Calculated properties

According to r2SCAN with HSE06 band edges, Mn on Sc's site in YSc3O6 (Ia-3) (remark: further charges may be stable) has a trap level E_t − E_v (+/2+) of 0.55 eV, a trap depth E_c − E_t (+/2+) of 4.87 eV, a trap level E_t − E_v (0/+) of 2.19 eV, a trap depth E_c − E_t (0/+) of 3.22 eV, a trap level E_t − E_v (-/0) of 2.89 eV and a trap depth E_c − E_t (-/0) of 2.52 eV.
According to r2SCAN+rVV10 with HSE06 band edges, Cl vacancy in C11H16Cl3N5Pd (P-1) (site 2i at 0.33 0.46 0.28) has a trap level E_t − E_v (0/+) of 1.33 eV, a trap depth E_c − E_t (0/+) of 2.54 eV, a trap level E_t − E_v (-/0) of 2.39 eV and a trap depth E_c − E_t (-/0) of 1.48 eV.